Calculated properties

Calculations on SiH3CH3 adsorbed on Si-terminated TaSi2(10-12) precovered with 6.5 I per nm² (1.53 nm² cell) with RPBE//rev-vdW-DF2 (remark: a rough estimate, and no saddle; the path's top lies elsewhere) yield an energy cost of forcing the molecule through the layer, with respect to the gas of 2.65 eV. With rev-vdW-DF2 on r2SCAN+rVV10 geometries, we obtain for the reaction Si-CH3 + HBr → Si-Br + CH4 of one molecule with one Si-CH3 bond in p-OSG (SiCOH) with 2 CH3 per 3 Si (cell composition Si₂₇C₁₈O₄₅H₅₄) (lowest of all such bonds tested) (remark: the same calculation in r2SCAN+rVV10 missed its lab check on reaction energies; the glass is a bond-switching model) a reaction energy ΔE (from the isolated molecule and bare glass, byproduct released as gas, negative if favorable) of -0.99 eV. With PBEsol with a finer k-mesh on r2SCAN+rVV10 geometries, we obtain for a shorted FeCAP made of (001)-oriented Pca21 Hf₀.₅Zr₀.₅O₂ and (111)-oriented, titanium-terminated TiN electrodes (8 cation planes thick, ordered alloy, rock-salt TiN strained to fit the film, abrupt single-domain model, polarization counted from cubic fluorite, with Zr in place of all the outermost cations at its top interface, polarized toward the top interface) (remark: the same calculation in HSE06 missed its lab check; electrons in the film probably pin an interface's barrier) an electron SBH at the interface on the tail side of the polarization vector of 0.69 eV, an n-type SBH (polarization into the interface) of 0.32 eV, a Φ_p (P pointing away from the interface) of 3.34 eV and a p-type Schottky barrier with polarisation pointing towards the interface of 3.70 eV. With r2SCAN ΔSCF, we obtain for an O atom (of a hydroxyl; neighbours Ga at 1.87 Å (which has 4 O), Zn at 2.08 Å (4 O), Zn at 2.20 Å (4 O); H at 0.974 Å; 0.97 Å from the defect) at interstitial H (charge +1; as a hydroxyl; nearest metals Zn at 2.5 Å, Ga at 2.5 Å, Zn at 2.6 Å, Zn at 2.9 Å and Zn at 3.1 Å) in non-crystalline Ga-Zn oxide of metal composition Ga:Zn = 1:2 (remark: a learned potential made the glass; without the cell's charged background, about 0.2 eV higher per unit of positive charge) an O 1s XPS binding energy shift vs. the mean over O atoms in the defect-free film of 1.82 eV. Calculations on the band of the bend of NH bonded to two Si (the highest in wavenumber of 3 such; one mode per cell) at the reacting site after the step N-H* + B2H6 → N-B2H5* + H2 on NH₂/NH-terminated β-Si₃N₄(0001) (6.0 NH₂ nm⁻², 6.0 NH nm⁻²) (lateral cell size 1.5 nm²) with rev-vdW-DF2 (remark: such values missed their lab check in r2SCAN+rVV10; the product may have lower forms) yield an ω_harm of 1208 cm-1. With ωB97M-V/SMD//B3LYP-D4, we obtain for the oxidation of the Si–Si bond in the silicon cluster model Si(SiH₃)F₂-SiH₃ by HO₂⁻ in aqueous solution (1 further explicit water, etchant at 1 mol/L, an alternative to the lowest path found, multistep oxidation) (remark: this method missed its lab check; rough, as a constrained structure stands in for a saddle; with so few waters the barrier may be far off) a ΔG‡ at 25 °C (maximum rise in G from the reactants or any prior minimum) of 27.3 kJ mol⁻¹. With G0W0@ωB97X-D3(BJ)//ωB97X-D3(BJ), we obtain for gaseous BMe2F (name: fluorodimethylborane) a binding energy of occupied level 7, counted from the highest, with levels of like energy grouped of 18.5 eV. Calculations on an O atom (neighbours Ga at 1.95 Å (which has 6 O), In at 2.00 Å (4 O), In at 2.08 Å (5 O)) in non-crystalline In-Ga oxide of metal composition In:Ga = 3:1 (defect-free, melt-quenched sample 5, broadened by 1 eV, energy scale aligned to the experimental peak of ZnO) with LAK with a full core hole on r2SCAN geometries (remark: not checked against measurements; a learned potential made the glass) yield an O K-edge XAS peak cross-section (1st of 5 peaks) of 0.60 Mb, an absolute height of the 2nd of 5 peaks in the oxygen K-edge absorption spectrum of 0.84 Mb, an oxygen K-edge X-ray absorption cross section at peak 3 of 5 of 0.58 Mb, a cross section at the 4th of 5 maxima in the O K-edge XANES of 0.62 Mb and a cross section at the 5th of 5 maxima in the O K-edge XANES of 0.44 Mb.